{"compound": "monoclinic Al9WNbTi", "space_group": "Cm", "method": "PBEsol", "DOS within ~0.4 eV of E_F [states/eV per atom]": 0.274}
{"compound": "orthorhombic TaZrN3", "space_group": "Pnma", "system": "point defect Ge(Ta), substitution level 1/8", "method": "GW (G0W0 from r2SCAN)", "theoretical width of the largest electronic gap close to E_F [eV]": 0.234, "theoretical E_LUMO − E_HOMO [eV]": 0.234}
{"compound": "monoclinic InScY6N8", "space_group": "P2/m", "system": "point defect P(N) (site 3 of 4), substitution level 1/16", "method": "LDA", "remark": "doubtful: it includes the strain energy of another functional's geometry", "substitution energy E_sub [eV]": 2.46}
{"compound": "BaFeRhP2", "space_group": "I-4m2", "system": "neutral Ba vacancy, 25-atom cell", "method": "HSE06", "DOS within ~0.4 eV of E_F [states/eV per atom]": 0.217}
{"compound": "tetragonal ZnCd2Mg2Te5", "space_group": "I-4m2", "method": "r2SCAN", "heat of formation [eV per atom]": -0.75}
{"compound": "tetragonal ZnMg2N2(110)", "space_group": "I4/mmm", "system": "slab thickness = 13.3 Å", "method": "HSE06", "IP [eV]": 4.84}
{"compound": "CsRb3Li2Sb2", "space_group": "Pm", "method": "r2SCAN", "remark": "doubtful", "hole effective mass (harmonic mean over directions) [m_0]": 2.540}
{"compound": "Y2AgNi3Ge4", "space_group": "C222", "system": "Hf substituting for Y, 1 in 6", "method": "LDA", "remark": "doubtful: it includes the strain energy of another functional's geometry", "substitution energy E_sub [eV]": 1.56}
{"compound": "cubic RhIrFeSc(110)", "space_group": "F-43m", "system": "slab thickness = 4.4 Å", "method": "BLYP", "DOS within ~0.2 eV of E_F [states/eV per atom]": 1.003, "degree of spin polarisation around E_F [%]": -7.28, "maximum local spin moment [Bohr magnetons]": 2.848}
{"compound": "Y5Sc4Rh4", "space_group": "I4/m", "method": "r2SCAN", "unit-cell edge length a [angstrom]": 11.96, "length of lattice vector c [angstrom]": 4.155, "mass density [g/cm^3]": 5.794, "mean nearest-neighbour distance [angstrom]": 2.765, "shortest interatomic distance [angstrom]": 2.634}
{"compound": "orthorhombic Hg2Cd4SeSTe4", "space_group": "C222", "method": "PET-OMat-S (machine-learned potential)", "S-wave velocity of the polycrystalline material [km s⁻¹]": 1.513, "θ_D from elastic constants [K]": 156.7}
{"compound": "tetragonal Rh9WSc2", "space_group": "P4/mmm", "system": "point defect Mo(W), substitution level 1/4", "method": "HSE06", "DOS within ~0.4 eV of E_F [states/eV per atom]": 0.567}
{"compound": "tetragonal Au2YbSi2(100)", "space_group": "I4/mmm", "system": "slab thickness = 10.6 Å", "method": "HSE03", "theoretical E_g [eV]": 0.00}
{"compound": "HfZr2TiN4", "space_group": "P3m1", "method": "PET-MAD-S 1.6 (machine-learned potential)", "remark": "without LO-TO splitting", "ω_max(Γ) [cm⁻¹]": 656}
{"compound": "trigonal AlFeCu2O4(10-10)", "space_group": "P-3m1", "system": "slab thickness = 7.3 Å", "method": "PBEsol", "remark": "doubtful: the run may have ended in a false, metastable or unconverged electronic or spin state", "surface energy σ [J/m2]": 0.89}
{"compound": "trigonal WTiN2(11-20)", "space_group": "P3m1", "system": "slab thickness = 4.6 Å", "method": "r2SCAN", "mean nearest-neighbour distance [angstrom]": 1.939, "slab thickness d between the centres of the outermost atoms [angstrom]": 3.632, "shortest interatomic distance [angstrom]": 1.872}